First-principles data

Crystal, System, Theory, Remark, Result
bare wurtzite ZnO(10-10), "reaction ZnCl2(en)* + 2 H* (on O) → Zn vacancy holding 2 H + ZnCl2(en)(g) (en = ethylenediamine) at a top Zn atom (originally bonded to 3 O), 1.34 nm² cell", HSE06-D3(BJ)//r²SCAN+rVV10, not checked against measurements; a state may be metastable, energy change on desorption of the etch product 3.49 eV
the gas-phase dissociative ionization e⁻ + Fe(CO)2(NO) → Fe(CO)(NO) + CO⁺ + 2 e⁻, -, ωB97M-V//ωB97X-D3(BJ), not checked against measurements; spin-contaminated, thermochemical threshold at 0 K 15.31 eV